formula  space group  system  theory  remark  result
Zn3Se2Te  Imm2  -  HSE06 hybrid DFT  -  calculated Eg (direct) 2.097 eV
ZnHgTe2  P3m1  -  r2SCAN meta-GGA  -  ΔEf -0.35 eV/atom
InAlPAs  Pmm2  +3% biaxial strain in the (001) plane  M06-SX  -  calculated Eg (direct) 1.866 eV
CsRb3AuI2Cl  Pm  -  GGA-PBEsol  doubtful  mh* (harmonic average over directions) 1.718 mₑ
Ti2N2O  Cmc21  -  HSE06 hybrid DFT  -  electron effective mass 0.85 mₑ
YHf2Al6  P6/mmm  -  r2SCAN meta-GGA  -  mean density of states in a window of roughly ±0.2 eV centred on EF 0.311 states/eV per atom
NbAgCo2Ni2  Imm2  -  DFT-LDA  -  mean density of states in a window of roughly ±0.4 eV centred on EF 1.061 states/eV per atom; spin polarization ratio near the Fermi energy -6.71 %; max. atomic spin moment ms 0.146 μB
La2Au3Ga  Pmm2  on the lattice of Sr2Au3Ga  GGA-PBEsol  -  mean density of states in a window of roughly ±0.2 eV centred on EF 0.690 states/eV per atom
WMoCuPt  Pmmm  -  PET-OMAD-S (machine-learned potential)  -  compression modulus 256 GPa
PdGa2  Fm-3m  -  HSE06 hybrid DFT  -  calculated energy band gap 0.00 eV
W2S3Te  P3m1  -  B1WC  -  calculated energy band gap 1.11 eV
PbSi3CGe3  Amm2  -  PET-OMAD-S (machine-learned potential)  without LO-TO splitting  ω_max(Γ) 623 cm⁻¹
NaScS2  R3m  -  GGA-PBEsol  -  frequency of the lowest Γ-point optical mode (negative values denote imaginary frequencies) 122.8 cm⁻¹; direction-averaged optical dielectric constant 6.276; direction-averaged lattice contribution to the thermal conductivity at 300 K 5.510 W m⁻¹ K⁻¹; in-plane (⊥ c) lattice thermal conductivity at 300 K 6.989 W m⁻¹ K⁻¹; c-axis component of the lattice thermal conductivity tensor at 300 K 2.552 W m⁻¹ K⁻¹; directionally averaged lattice thermal conductivity at 300 K without isotope scattering 5.528 W m⁻¹ K⁻¹
CaPdAl6  P4/mmm  -  vdW-DF-cx  -  mean density of states in a window of roughly ±0.2 eV centred on EF 0.295 states/eV per atom
Ca2Al2S5  Ima2  -  GGA-PBEsol  -  calculated Eg (direct) 1.412 eV
KTlO  R-3m  -  r2SCAN+D3(BJ)  -  mh* (harmonic average over directions) 2.716 mₑ
Cu2GeSTeSe  P21  on the lattice of Cu2SnSTeSe  GGA-PBEsol  without LO-TO splitting  ω_max(Γ) 271 cm⁻¹
In4GaAs3Sb2  R3m  -  B3LYP  -  calculated Eg (direct) 0.353 eV
GaAl4N2P3  I-4m2  -1.2% biaxial strain in the (001) plane  GGA-PBEsol  -  atomic volume 15.6 Å³ per atom
Mo2RuIr5Al4  I4/mmm  -  GGA-PBEsol  -  atomic volume 13.7 Å³ per atom
MgGa2Se4  P-42m  -  PET-OMAD-S+D3(BJ) (machine-learned potential)  -  elastic modulus C44 27.57 GPa; νH 0.283; longitudinal wave speed cL in a polycrystal 3.948 km/s; isotropic aggregate VS 2.172 km/s; Debye temperature from elastic wave velocities 250.8 K
Ge5SSe2Te2  R3m  -  MACE-MPA-0 (machine-learned potential)  -  ΔEf -0.15 eV/atom
N  P63/mmc  +1.5% uniaxial strain along [11-20]  rev-vdW-DF2  doubtful: two programs disagree under rev-vdW-DF2  atomic volume 22.1 Å³ per atom
Pb3SnO6  R-3  -  r2SCAN meta-GGA  without LO-TO splitting  ω_max(Γ) 667 cm⁻¹
InGaAl4N6  Cm  -  HSEsol+SOC  -  calculated energy band gap 3.58 eV
SrPtZn2  R3m  -  LDA (VWN)  -  mean density of states in a window of roughly ±0.2 eV centred on EF 0.488 states/eV per atom; mean carrier speed at the Fermi energy 6.037 10⁵ m/s
CsBiO2  C2/c  -  r2SCAN meta-GGA  -  average nearest-neighbor distance around Cs (CN = 6) 3.150 Å
Mo2Ge  P4/nmm  -  HSE06 hybrid DFT  -  frequency of the lowest Γ-point optical mode (negative values denote imaginary frequencies) 103.8 cm⁻¹
LiLuTe2  P3m1  -  GGA-PBEsol  -  calculated energy band gap 1.14 eV
half-Heusler TiPtGe  -  +0.8% biaxial strain in the (001) plane  GW (G0W0@PBE)  -  calculated Eg (direct) 2.135 eV
LuSbO4  C2/c  -  r2SCAN+D3(BJ)-ATM  -  atomic volume 11.9 Å³ per atom
Ga3AlPSb3  Cm  -1% biaxial strain in the (010) plane  GGA-PBEsol  without LO-TO splitting  ω_max(Γ) 397 cm⁻¹